Compound  Case  Functional  Remark  Result
In-doped anatase TiO$_{2}$ with 1 In on the Ti sublattice and 1 H at interstitial sites per 16 f.u.  cell relaxed to zero stress, most favorable configuration found, in space group Pm  GGA-PBEsol  not checked against measurements  lowest zone-center optical phonon frequency of the 49-atom cell without LO-TO splitting 52 cm⁻¹; maximum zone-center optical frequency ω$_{max}$ for the 49-atom cell excluding LO-TO splitting 3397 cm⁻¹
perovskite (SrHfO$_{3}$)_8 cell with 1 O missing and Zn occupying 1 of the Hf positions  energetically preferred among sampled configurations, mechanically free, P1 structure  GGA-PBEsol  not checked against measurements  lowest zone-center optical phonon frequency of the 39-atom cell without LO-TO splitting 59 cm⁻¹; maximum zone-center optical frequency ω$_{max}$ for the 39-atom cell excluding LO-TO splitting 818 cm⁻¹